Calculated properties

[Pd(C2O4)(OH)(H2O)]⁻ in aqueous solution, square planar, singlet, ligand bound by 2 carboxyl O; ligand, in any protonation state: oxalate by B3LYP-D4/C-PCM with no outer waters -> Pd–O(carboxy) bond length, shortest 2.010 angstrom, longest Pd–O coordination bond length to a carboxyl donor atom 2.048 angstrom, Pd–OH distance 1.982 angstrom, Pd–Ow bond distance 2.094 angstrom